formula	system	theory	remark	²⁷Al quadrupolar coupling constant [MHz]	N↑ − N↓ in the atom's Voronoi cell [electrons]
wurtzite AlN	germanium incorporated on the aluminum sublattice neighboring sulfur incorporated on the nitrogen sublattice, charge +1, spin 1/2, about Cs symmetry, nucleus: Al with 4 N at 1.88 to 1.90 Å, 4.92 Å from the atom with the most spin, mean of 2 alike	PBEsol on HSE06 geometries	this charge is never the stable one	1.67	0.005